Calculated properties

LuAlSi (Cmcm), after r2SCAN structural relaxation, unit cell with a < c < b
functional: r2SCAN + Boltzmann transport with a constant mean free path
remark: this method missed its lab check; the mean Hall coefficient's sign depends on the scattering that is assumed; so anisotropic that a polycrystal's value can lie far from the mean
normal Hall coefficient at 295 K (low field along a, negative for n-type conduction): -0.044 ×10⁻¹⁰ m³/C
295 K ordinary Hall coeff. (low field, B along b, − for electrons, + for holes): -0.489 ×10⁻¹⁰ m³/C
low-field ordinary Hall coefficient R$_H$ at 295 K for B ∥ c: 5.26 ×10⁻¹⁰ m³/C
direction-averaged ordinary low-field Hall coefficient R$_H$ at 295 K (negative for electrons): 1.58 ×10⁻¹⁰ m³/C

Lu$_4$B$_3$C$_4$ (P$\bar{1}$), r2SCAN-optimized geometry with lattice parameters a < b < c
functional: r2SCAN with spin–orbit coupling + Boltzmann transport with a constant mean free path
remark: the same calculation in r2SCAN missed its lab check; the mean Hall coefficient's sign depends on the scattering that is assumed; so anisotropic that a polycrystal's value can lie far from the mean
direction-averaged ordinary low-field Hall coefficient R$_H$ at 295 K (negative for electrons): 0.289 ×10⁻¹⁰ m³/C

CoGa3 (P42/mnm), r2SCAN structure
functional: PBEsol + Boltzmann transport with a constant relaxation time
remark: the same calculation in r2SCAN missed its lab check on Hall coefficients for a constant mean free path; the mean Hall coefficient's sign depends on the scattering that is assumed
normal Hall coefficient at 295 K (low field along a, negative for n-type conduction): 1.34 ×10⁻¹⁰ m³/C
low-field ordinary Hall coefficient R$_H$ at 295 K for B ∥ c: -13.5 ×10⁻¹⁰ m³/C
direction-averaged ordinary low-field Hall coefficient R$_H$ at 295 K (negative for electrons): -3.60 ×10⁻¹⁰ m³/C

YZnAl (P6$_3$/mmc), r2SCAN-relaxed structure
functional: LAK + Boltzmann transport with a constant relaxation time
remark: the same calculation in r2SCAN missed its lab check on Hall coefficients for a constant mean free path
normal Hall coefficient at 295 K (low field along a, negative for n-type conduction): 0.938 ×10⁻¹⁰ m³/C
low-field ordinary Hall coefficient R$_H$ at 295 K for B ∥ c: 2.96 ×10⁻¹⁰ m³/C
direction-averaged ordinary low-field Hall coefficient R$_H$ at 295 K (negative for electrons): 1.61 ×10⁻¹⁰ m³/C

L10 PdHg
functional: PBEsol + Boltzmann transport with electron-phonon scattering
remark: the same calculation in r2SCAN missed its lab check on Hall coefficients for a constant mean free path
normal Hall coefficient at 295 K (low field along a, negative for n-type conduction): -0.416 ×10⁻¹⁰ m³/C
low-field ordinary Hall coefficient R$_H$ at 295 K for B ∥ c: 0.698 ×10⁻¹⁰ m³/C
direction-averaged ordinary low-field Hall coefficient R$_H$ at 295 K (negative for electrons): -0.045 ×10⁻¹⁰ m³/C

Cd$_3$In (Pm$\bar{3}$m), r2SCAN-relaxed structure
functional: PBEsol + Boltzmann transport with a constant relaxation time
remark: the same calculation in r2SCAN missed its lab check on Hall coefficients for a constant mean free path; the lattice has imaginary phonons at 295 K in one or more functionals
ordinary low-field Hall coefficient R$_H$ at 295 K (negative for electrons): -0.683 ×10⁻¹⁰ m³/C

LaPd$_5$ (P6/mmm), r2SCAN-relaxed structure
functional: r2SCAN + Boltzmann transport with a constant mean free path
remark: this method missed its lab check
normal Hall coefficient at 295 K (low field along a, negative for n-type conduction): 2.39 ×10⁻¹⁰ m³/C
low-field ordinary Hall coefficient R$_H$ at 295 K for B ∥ c: 3.36 ×10⁻¹⁰ m³/C
direction-averaged ordinary low-field Hall coefficient R$_H$ at 295 K (negative for electrons): 2.72 ×10⁻¹⁰ m³/C

face-centered cubic Rh, r2SCAN-relaxed structure
functional: LAK + Boltzmann transport with a constant relaxation time
remark: the same calculation in r2SCAN missed its lab check on Hall coefficients for a constant mean free path
ordinary low-field Hall coefficient R$_H$ at 295 K (negative for electrons): 0.494 ×10⁻¹⁰ m³/C

YVB4 (Pbam), r2SCAN structure, axes c < a < b
functional: HSE06 + Boltzmann transport with a constant mean free path
remark: the same calculation in r2SCAN missed its lab check; so anisotropic that a polycrystal's value can lie far from the mean
normal Hall coefficient at 295 K (low field along a, negative for n-type conduction): -24.5 ×10⁻¹⁰ m³/C
295 K ordinary Hall coeff. (low field, B along b, − for electrons, + for holes): -21.1 ×10⁻¹⁰ m³/C
low-field ordinary Hall coefficient R$_H$ at 295 K for B ∥ c: 24.5 ×10⁻¹⁰ m³/C
direction-averaged ordinary low-field Hall coefficient R$_H$ at 295 K (negative for electrons): -7.04 ×10⁻¹⁰ m³/C

CsCl-type MgAu, r2SCAN-relaxed structure
functional: PBEsol + Boltzmann transport with a constant mean free path
remark: the same calculation in r2SCAN missed its lab check
ordinary low-field Hall coefficient R$_H$ at 295 K (negative for electrons): -0.376 ×10⁻¹⁰ m³/C

ZrNiSb (Pnma), r2SCAN structure, axes b < a < c
functional: LAK + Boltzmann transport with a constant mean free path
remark: the same calculation in r2SCAN missed its lab check
normal Hall coefficient at 295 K (low field along a, negative for n-type conduction): 5.75 ×10⁻¹⁰ m³/C
295 K ordinary Hall coeff. (low field, B along b, − for electrons, + for holes): 3.84 ×10⁻¹⁰ m³/C
low-field ordinary Hall coefficient R$_H$ at 295 K for B ∥ c: 1.67 ×10⁻¹⁰ m³/C
direction-averaged ordinary low-field Hall coefficient R$_H$ at 295 K (negative for electrons): 3.75 ×10⁻¹⁰ m³/C

Co$_2$Al$_9$ (P2$_1$/c), r2SCAN-optimized geometry with lattice parameters a < b < c
functional: PBEsol + Boltzmann transport with a constant relaxation time
remark: the same calculation in r2SCAN missed its lab check on Hall coefficients for a constant mean free path; so anisotropic that a polycrystal's value can lie far from the mean
direction-averaged ordinary low-field Hall coefficient R$_H$ at 295 K (negative for electrons): 2.09 ×10⁻¹⁰ m³/C